Computed values

monoclinic ordered AgIn₀.₅Ga₀.₅F₃ (C2/m, #12), on the lattice of Ag2AuGaF6 by r2SCAN -> lowest optical phonon at the zone centre (negative if imaginary) -30.21 cm⁻¹
tetragonal AuZn₂AlTe₄ (I-42m, #121) by PBEsol -> lowest optical phonon at the zone centre (negative if imaginary) 34.93 cm⁻¹